Computed values

| Formula | System | Theory | Remark | Result |
|---|---|---|---|---|
| clean TiN(100) | tricarbonyl(1,3-cyclohexadiene)ruthenium adsorbed on a full inhibitor layer of acetylacetone (enol) (bound by Hacac → C5H7O2* + ½ H2; 3.4 per nm²), less one molecule per cell,, lateral cell area: 1.78 nm² | r2SCAN+rVV10 | its electronic state is in doubt | shortest distance from the molecule's H to an inhibitor's H 2.11 Å; height of the precursor's Ru above the undisturbed layer's top heavy atom 3.3 Å; net Bader charge of the adsorbed molecule -0.01 e |
| Ru (0001), bare | tetrakis(tert-butoxo)hafnium adsorbed on a full inhibitor layer of acetic acid (bound by AcOH → C2H3O2* + ½ H2; 7.6 per nm²), less one molecule per cell,, lateral cell area: 1.57 nm² | r2SCAN+rVV10 | - | shortest distance from the molecule's H to an inhibitor's H 2.27 Å; height of the precursor's Hf above the undisturbed layer's top heavy atom 4.5 Å; net Bader charge of the adsorbed molecule 0.00 e |
| W (110), bare | (cyclopentadienyl)tris(dimethylamido)hafnium adsorbed on a full inhibitor layer of methanethiol (bound by MeSH → CH3S* + ½ H2; 8.1 per nm²), lateral cell area: 1.48 nm² | r2SCAN+rVV10 | - | shortest distance from the molecule's H to an inhibitor's H 2.19 Å; height of the precursor's Hf above the undisturbed layer's top heavy atom 4.1 Å; net Bader charge of the adsorbed molecule 0.00 e |
| amorphous SiO<sub>2</sub> film surface with an areal OH density of 4.1/nm² | dimethylbis(methylcyclopentadienyl)hafnium adsorbed on a full inhibitor layer of (dimethylamino)trimethylsilane (bound by SiMe3(NMe2) + H* → SiC3H9* + C2H7N; 2.8 per nm²), lateral cell area: 1.45 nm² | r2SCAN+rVV10 | one patch of a glass that a learned potential made; the slab has a lower form | shortest distance from the molecule's H to an inhibitor's H 2.22 Å; height of the precursor's Hf above the undisturbed layer's top heavy atom 2.8 Å; net Bader charge of the adsorbed molecule 0.00 e |